Crystal & Space group & System & Functional & Remark & Result \\
\hline
Br_Si defect in the topmost plane of the Si-terminated (111) surface of CoSi$_{2}$ & - & off-site relaxation of Br & r²SCAN+rVV10 on rescaled rev-vdW-DF2 geometries & the same calculation in rev-vdW-DF2 missed its lab check on pure metals; the thin clean slab is slightly more stable with its upper planes slid & E$_{sub}$ (Br from HBr(g) − ½H$_{2}$(g), Si to Si(s)) -0.23 eV; solute segregation energy (zero at the corresponding site 6.1 Å deep, negative where this site is more stable) -3.93 eV \\
vdW heterojunction of 1L SnS$_{2}$ on 1L H-MoTe$_{2}$ with antiparallel AbA-AcB stacking order & - & sites labeled bottom to top, uppercase for anions and lowercase for cations, strained to the same lattice parameter & optB86b-vdW & not checked against measurements; rough, as the gap is nearly or fully closed; sensitive to the choice of valence shells & relative stacking energy (AbA BaC set to zero) 92.73 meV per unit cell; van der Waals gap (distance between facing atomic planes) 3.876 Å \\
Si(100)-(2×1), with one H on each dimer atom, then modified (added HCl: 1.7 per nm²) & - & recoil ejection of SiH2 from the surface, kick along the outward normal to the group SiH2 as a whole, which has 2 Si-Si bonds to the surface and whose Si lies 1.82 Å below the highest atom, 1.18 nm² cell at 0 K, one trajectory after a recoil of 6.457 eV & r²SCAN molecular dynamics & - & upward displacement of the SiH$_{2}$ after 206.84 fs 3.50 Å; upward displacement of the SiH$_{2}$ after 284.62 fs 4.00 Å \\
amorphous InGaZnO4 of low density (4.75 g/cm³) & - & O atom (bonded to 1 In and 2 Ga; 3.77 Å from the defect) at interstitial H (charge +1; as a hydroxyl; nearest metals Zn at 2.4 Å, In at 2.5 Å, Zn at 2.6 Å, Ga at 3.3 Å and Ga at 3.7 Å) & r2SCAN & not checked against measurements; a learned potential made the glass; without the cell's charged background, about 0.2 eV higher per unit of positive charge; with the core hole its sign may differ & initial-state O 1s binding energy relative to the average for oxygen in the defect-free film 0.19 eV; initial-state O 1s core-level binding energy shift relative to the same atom in the defect-free structure 0.30 eV \\
Ba-doped tetragonal (P42/nmc) HfO$_{2}$ with Ba on 6.25% of cation sites and compensating vacancies on 3.12% of O sites & - & stress-free, Hf$_{30}$Ba$_{2}$O$_{62}$ SQS supercell, one configuration & r²SCAN+rVV10 & not checked against measurements; the tetragonal cell is distorted, and is tetragonal only on average & shortest axis of the pseudocubic unit cell 5.096 Å; pseudocubic lattice parameter b$_{pc}$, with a$_{pc}$ ≤ b$_{pc}$ ≤ c$_{pc}$ 5.122 Å; longest pseudocubic lattice constant 5.187 Å \\
bare (0001) face of ruthenium & - & reaction [C4H9S]* + HfCp(OMe)3 → OMe* + [C4H9S]Hf(C5H5)(OMe)2 (HfCp(OMe)3 = (cyclopentadienyl)trimethoxohafnium) at a full inhibitor layer of butanethiol (bound by BuSH → C4H9S* + ½ H2; 5.7 per nm²), A = 1.57 nm², P = 10 Pa & transition-state theory on r²SCAN+rVV10 & not checked against measurements; from a constrained structure, not a true saddle; the final products' energy is unknown; with estimated vibrations & log10(net TOF / s⁻¹) at 150 °C, without competing reactions -73.6; log10(net TOF / s⁻¹) at 250 °C, without competing reactions -60.8; log10(net TOF / s⁻¹) at 350 °C, without competing reactions -52.0 \\
WHCl$_{4}$* → WCl$_{4}$* + H* on W(110) & - & - & harmonic transition-state theory on rev-vdW-DF2 & this method missed its lab check on barriers & lg(k$_{fwd}$/s⁻¹) at 200 °C 9.3; lg(k$_{fwd}$/s⁻¹) at 300 °C 10.0; lg(k$_{fwd}$/s⁻¹) at 400 °C 10.6; log10 k$_{b}$ (s⁻¹ per site, unit coverages) at 300 °C 7.2 \\
one Sc atom on free-standing graphene with a six-atom hole (one ring) whose 6 rim atoms each carry one H & - & - & HSE06+rVV10 on r²SCAN+rVV10 geometries & the same calculation in r2SCAN+rVV10 missed its lab check & −ΔE$_{ads}$ at the most stable site, relative to the free atom 1.61 eV; ΔE$_{TS}$ for atom permeation, referenced to the gas-phase atom -0.38 eV; energy at the most stable site relative to an adatom on the pristine sheet -0.41 eV; energy relative to an adatom on the pristine sheet at the transition state for passing through 0.82 eV \\
bare NiSi(010), in the setting Pnma, whose b is the shortest axis & - & surface Ni atom (bonded to 5 Si, and to Ga of the adsorbate; 0.1 Å below the adsorbate-free surface's top heavy atom) beside intact adsorbed GaEt3, coverage 0.89 per nm² & r²SCAN+rVV10 & the thin slab distorts; the surface is metastable, as it has a lower form; partly dissociated, with a bond stretched by over 18%; at best metastable, as a reacted form is lower & min. Ni-Si bond distance 2.26 Å; largest bonded Ni–Si distance 2.61 Å; Ni–Ga bond length to the adsorbate 2.56 Å \\
one Pd adatom on freestanding intact graphene with the in-plane lattice expanded by 6% biaxially & - & in its adsorbed configuration & r²SCAN+rVV10 & - & Bader effective charge of Pd, positive for electron loss 0.24 e; Hirshfeld atomic spin moment, Pd 0.00 μB; net spin moment 0 μB; shortest palladium–carbon distance 2.11 Å \\
As2 Se3 & C2/m, No. 12 & Sb$_\text{Se}$ defect, Wyckoff position 4i, 3-fold coordinated by As at 2.58 Å on average, chemical potentials chosen to minimize the formation energy, μ_Sb = -0.41 eV and μ_Se = -0.2 eV referenced to the elements & r²SCAN+rVV10 with HSE06 band edges & not checked against measurements & formation energy at the VBM for charge state +3 0.50 eV; formation energy at the VBM for charge state +2 0.98 eV; formation energy at the VBM for charge state +1 1.01 eV; formation energy at the VBM for charge state 0 1.56 eV; formation energy at the VBM for charge state -1 1.65 eV; defect formation energy at mid-gap 1.12 eV \\
conversion of aqueous [Pd(H$_{2}$O)$_{4}$]²⁺ to [Pd(C$_{2}$H$_{4}$NO$_{2}$)(H$_{2}$O)$_{2}$]⁺ with uptake of one C$_{2}$H$_{4}$NO$_{2}$⁻ and loss of 2 H$_{2}$O & - & ligand, in any protonation state: glycinate & ωB97M-V/SMD//B3LYP-D4 with no outer waters & this method missed its lab check; the method's mean absolute error on like measurements is 8.1 log units; a structure keeps a stray imaginary mode & common logarithm of the equilibrium binding constant at 25 °C 28.1; standard reaction Gibbs energy at 25 °C -160.3 kJ mol⁻¹ \\
reaction MoCp(CO)(NO)* → MoCp(NO)* + CO* on Mo(321) & - & - & rev-vdW-DF2 & this method missed its lab check; the barrier may be far too high, as the path may not begin at the reactant's lowest pose; only an estimate, as no saddle converged & transition-state energy relative to the adsorbed reactant 0.52 eV \\
surface step CH$_{2}$C(O)CHC(C)O* + O* → CHC(O)CHC(C)O* + OH* on the (211) face of rhodium & - & - & optB88-vdW//rev-vdW-DF2 & not checked against measurements & reaction energy at infinite separation of the adsorbed species 0.16 eV \\
amorphous SiO$_{2}$ with 4.1 × 10¹⁴ F atoms/cm² & - & etch step (*O)SiF3 + CHF3(g) → *OCHF2 + SiF4(g) (CHF3 breaking the last Si-O back bond; once the site has reacted with 1 HF), Si center with bond distances of 1.56, 1.57 and 1.57 Å to F and 1.61 Å to O before reaction, 1.61 Å bond cleaved, 1.45 nm² simulation cell & RPBE//r²SCAN+rVV10 & not checked against measurements; one patch of a glass that a learned potential made; one site of one small amorphous model; the surface is metastable, as it has a lower form & adsorption energy of the pre-reaction complex (negative if exothermic) 0.25 eV; E$_{rxn}$ (non-interacting products minus non-interacting reactants) -0.20 eV; ΔE$_{rxn}$ (separated reactants → separated products, best site found) -0.15 eV; energy of the adsorbed products relative to the separated reactants 0.08 eV; desorption energy of the gas-phase product -0.29 eV \\
MoN & Pnma & Ag migration by the vacancy mechanism, on Mo's site, paired with a vacancy of Mo, axes b < c < a & optB86b-vdW on r²SCAN geometries & not checked against measurements; the perfect host can distort, which makes this less sure; a structure wasn't relaxed in its final electronic state & E$_{b}$(solute–vacancy), with E$_{b}$ > 0 for attraction 0.44 eV \\